SiCH3(ads) → CH3(ads) + Si(ads) on Si-terminated Mo5Si3(110) by RPBE//rev-vdW-DF2 (remark: a much lower path may exist) => intrinsic activation energy of the surface step, from the adsorbed reactant 1.60 eV
N dangling bond bonded to two Si, close to the interface of Si3N4 on polar Al0.25Ga0.75N faces, 2.4 Å into the amorphous Si3N4 from interface 2, the N face, (000-1), of Al0.25Ga0.75N against Si3N4, total charge 0, reaction: N• + H2 → N-H + H by HSE06 (remark: one path at one site in one model; not checked against measurements) => reaction energy from isolated reactants to isolated products 0.34 eV
product complex (PC) for the ligand exchange MoOCl4(g) + In(CH3)3(g) → MoO(CH3)Cl3(g) + In(CH3)2Cl(g), singlet by ωB97X-D3(BJ) => length of the Mo–Cl bond that is cleaved in the reaction 2.65 Å, MBO of the Mo–Cl bond that breaks in the reaction 0.55, length of the In–C bond that is cleaved in the reaction 3.88 Å, MBO of the In–C bond that breaks in the reaction 0.00, separation of the molybdenum and carbon atoms between which the reaction forms a bond 2.12 Å, MBO of the Mo–C bond that forms in the reaction 1.10
a single Co adatom on Ru(0001) with Cu in a quarter of its top layer by r2SCAN+rVV10 (remark: the slab's magnetism may be an artefact; the added element's arrangement is assumed) => d(ad–Ru), shortest, most stable site 2.38 Å, perpendicular height over the clean surface's highest atom, in the most favorable site 1.60 Å, Bader charge in the ground-state adsorption site 0.18 e, abs(μ_spin) on the adatom (Hirshfeld, lowest site) 2.25 μB
GaAl3P4 (space group P-43m), interstitial Cu, an ordered alloy, with the pure elements as reservoirs by HSE06 (remark: a lower state may be missing; not checked against measurements) => ΔHf (EF = E_VBM + Eg/2) 0.96 eV, q minimizing the formation energy E_f(q) at EF = Eg/2 above the VBM 1 e, defect formation energy at the valence band maximum (q = +1) -0.19 eV
AlN, Ca(Al)–Zn(Al) pair, charge 0, spin 1, about C1 symmetry, nucleus: Zn with 4 N at 1.98 to 2.04 Å, part of the defect, 3.96 Å from the atom with the most spin by PBEsol on HSE06 geometries (remark: the isotropic part lacks core polarization) => isotropic hyperfine coupling constant of ⁶⁷Zn -9.97 MHz, axial hyperfine parameter b(⁶⁷Zn) (where A∥ = a + 2b) 2.64 MHz
monoclinic HfO2, Mg(Hf)–H(i) pair, net spin 1 μB at charge -2 and 0 μB at charge -3, in a metastable form at charge -2 by HSE06 (remark: one charge is never the lowest (negative U); the pair isn't bound at some charges; one vibration describes it poorly; from an extrapolated curve; such values missed their lab check) => S (q = -3, from the q = -2 geometry) 65
a-SiO2 with 4.1 surface OH sites per nm², band of the O-H stretch of weakly hydrogen-bonded OH bonded to Si (one mode per cell) at the reacting site after the step O-H* + (O)2Hf(C5H5)(NMe2)* → (O)3Hf(C5H5)* + HNMe2 (earlier: HfCp(NMe2)3 binds at O-H and loses NMe2 as HNMe2, then the grafted group loses NMe2 as HNMe2 to another O-H), 1.5 nm² cell by r2SCAN+rVV10 (remark: not checked against measurements; one small patch, and a learned potential made the glass; the product may have lower forms) => infrared intensity per cell for polarization perpendicular to the surface 5.8 km/mol